Simulation summary

We ran PBEsol on AgAlSeS (I212121) and found that its mixing energy relative to AgAlSe2 and AgAlS2 in the I-42d structure is 4.952 meV/atom.